DFT results

Formula & Symmetry & System & Theory & Remark & Result & experiment \\
\hline
In2Au4MgCa(11-20) & R-3m & slab thickness = 9.5 Å & DFT (PBEsol) & - & E_vac − EF 3.98 eV & - \\
rhombohedral barium titanate & - & Co(Ti), sublattice concentration 1/9 & HSE06 hybrid DFT & doubtful & calculated widest DOS gap near the Fermi level EF 1.999 eV & BaTiO3 (P4mm): band gap = 3.3 eV (n-type) \\